DFT results

DFT-LDA predicts that the (100) surface of NiAgCu2 [I4/mmm] (3.7 Å film) (remark: doubtful: it includes the strain energy of another functional's geometry) has a surface energy of 1.78 J m-2.

GGA-PBEsol predicts that the (010) surface of Ga3AlN2As2 [Cm] (8.9 Å film) has a surface energy of 0.07 J m-2.

GGA-PBEsol gives GdNi4As2 [P42/mnm] a lowest q = 0 optical phonon frequency ν_opt (minus sign if imaginary) of 94.90 1/cm.

r2SCAN+SOC predicts that a (11-20) slab of MgGa [P-6m2, #187] (6.3-Å-thick slab) has an E_vac − E_F of 3.45 eV.

r²SCAN predicts that BaPb2Nb2O8 [R3m] (remark: doubtful: the cell and its end members may not have kept one structure) has a mixing enthalpy with respect to R-3m Ba3Nb2O8 and R-3m Pb3Nb2O8 of -0.595 meV/atom.

GGA-PBEsol gives Sc3Ir2Co [Cmmm, #65] a longitudinal wave speed c_L in a polycrystal of 5.092 km s⁻¹, a shear sound speed (polycrystalline) of 2.735 km s⁻¹ and a Debye characteristic temperature from elastic data of 362.9 K.

HSE predicts that LiBa2Sr2B3N6 [Fmmm, #69] has an average distance d_avg from Ba to the 6 nearest atoms of 2.840 Å.

EV93 predicts that a neutral aluminum vacancy (site 8 of 9) in Pt5NiAl9 [P3m1, #156] (45-atom simulation cell) has an electronic density of states near the Fermi level (within about 0.4 eV) of 0.262 states/eV per atom.

r²SCAN predicts that a (1 1 0) slab of Ca5PdAu4 [P4/mmm, #123] (7.5-Å-thick slab) has an average nearest-neighbour interatomic distance of 3.017 Å, a height difference between the highest and lowest nuclei in the film of 5.077 Å and a min. internuclear distance of 2.874 Å.

optB88-vdW gives the (100) surface of Ni2CuAl [I-4m2] (5.3 Å film) (remark: doubtful: it includes the strain energy of another functional's geometry) a surface energy of 2.24 J m-2.

GGA-PBEsol predicts that a (1 1 0) slab of quaternary Heusler MnRhCoSn [F-43m, #216] (6.4-Å-thick slab) has a surface energy of 1.82 J m-2.

SCAN predicts that Sr2GaGeN [P2_1/m, #11] (remark: doubtful: the gap is so narrow that the bands may be crossed or inverted) has a calculated electronic band gap of 0.12 eV.

GGA-PBEsol predicts that Ga3SiCP3 [Pm, #6] has a shear sound speed (polycrystalline) of 4.016 km s⁻¹ and a Debye characteristic temperature from elastic data of 514.2 K.

r²SCAN predicts that chromium replacing iron in H4FeO2Br2 [C2/m, #12] (site fraction 1/5) (remark: doubtful: the run may have ended in a false, metastable or unconverged electronic or spin state) has an energy of substitution of -0.76 eV.

r2SCAN+D3(BJ) predicts that TiMo3S4Se4 [P3m1, #156] has an a of 3.272 Å and a unit-cell edge length c of 25.21 Å.

BEEF-vdW predicts that Sn3O4 [P21/c] has a hole eff. mass (directional harmonic avg.) of 2.573 m₀.